First-principles data

Formula; System; Theory; Remark; Result
α-cristobalite SiO2(101) with 4.9 single silanols per nm²; band of the O-H stretch of weakly hydrogen-bonded OH bonded to Hf and Si (one mode per cell) at the reacting site after the step Hf-O-H* + HfCl4 → Hf-O-HfCl3* + HCl (earlier: HfCl4 binds at O-H and loses Cl as HCl, then H2O replaces the grafted group's Cl with OH, releasing HCl (three times)), 1.6 nm² cell; r2SCAN+rVV10; "not checked against measurements; the product may have lower forms"; infrared intensity I_⊥ (per cell, field perpendicular to the surface plane) 20 km/mol
electron-induced cleavage of a free Mo(C4H6)(CO)3 molecule into neutral Mo(C4H6)(CO)2, the CO⁺ fragment ion and 2 outgoing electrons; ligand: butadiene; B2GP-PLYP-D3(BJ)//ωB97X-D3(BJ); not checked against measurements; thermochemical threshold E_th(0 K) 15.99 eV